Computed values

InGe2NbO6 in P4/mmm
functional: DFT-r2SCAN
CBM effective mass: 0.28 m_e

CdScInO4 in R3m, +3% uniaxial strain along [0001]
functional: DFT-PBE
CBM effective mass: 0.24 m_e

Cs2HfS3 in P21/m, -1.5% uniaxial strain along [001]
functional: DFT-PBEsol
CBM effective mass: 0.70 m_e

gallium phosphate (GaPO₄) in I4̄
functional: GLLB-SC
CBM effective mass: 0.61 m_e

hafnium germanate (HfGeO₄) in P4̄m2
functional: DFT-PBEsol
CBM effective mass: 0.25 m_e

Ba4Hf2ZrTiO12 in I4mm, -1% uniaxial strain along [100]
functional: DFT-PBEsol
CBM effective mass: 0.67 m_e

Hf2TiS6 in C2/m, -1% biaxial strain in the (001) plane
functional: LAK
CBM effective mass: 0.73 m_e

tin dioxide (SnO₂) in P3₂21
functional: LDA+U
CBM effective mass: 0.22 m_e
experiment: SnO2 (P42/mnm): electron mass 0.3 m_e (density-of-states)

In₂Al₅As₅Sb₂ in R3m, (0001) plane strained biaxially by -1%
functional: DFT-PBE
CBM effective mass: 0.05 m_e

ordered Sc₀.₇₅Al₀.₂₅N in Pm, constrained to the In₃AlN₄ lattice
functional: r2SCAN+D3(BJ)
remark: doubtful
CBM effective mass: 1.45 m_e

GeSc₂Se₂Te₂ in I4̄m2, (001) plane strained biaxially by -2%
functional: DFT-PBE
remark: doubtful: the gap is so narrow that the bands may be inverted
CBM effective mass: 0.44 m_e

Pb₂TiSiO₆ in P4/mmm
functional: mBJ
remark: doubtful
CBM effective mass: 1.89 m_e